crystal, system, theory, remark, "E_B(O 1s) (adsorbate-free surface E_vac = 0, calibrated to one experimental line) [eV]", O 1s binding energy shift relative to the substrate peak [eV], initial-state O 1s chemical shift referenced to the substrate signal [eV], relaxation contribution to the O 1s chemical shift with respect to the substrate peak [eV]
α-cristobalite SiO2(101) surface with 4.9 single silanol groups per nm², "surface O atom (bonded to Si, and to Si of the adsorbate; 0.1 Å above the adsorbate-free surface's top heavy atom) beside the adsorbed product of the step O-SiH(NMe2)2* → O-SiH2(NMe2)* + MeN=CH2 (earlier: SiH(NMe2)3 binds at O-H and loses NMe2 as HNMe2), θ = 0.61 nm⁻²", r²SCAN ΔSCF on r²SCAN+rVV10 geometries, "its lab check passed, but had no case like this; the product may have lower forms", 538.04, 0.07, 0.05, 0.02